In4Te3 in #58, ε_biax = -1.5% in the (100) plane / GGA-PBEsol / energy relative to the unstrained cell 3.308 meV/atom / mean in-plane stress, positive in tension -1.143 GPa